DFT results

We ran DFT-PBEsol on a (001) slab of monoclinic Y2SnTe4 (yttrium tin telluride) (C2/m) (slab thickness = 20.3 Å) and found that its E_surf is 0.90 J/m².
We ran DFT-r2SCAN on the (100) surface of Li2MgTiO4 (I-4m2) (10.1 Å film) and found that its E_surf is 0.86 J/m².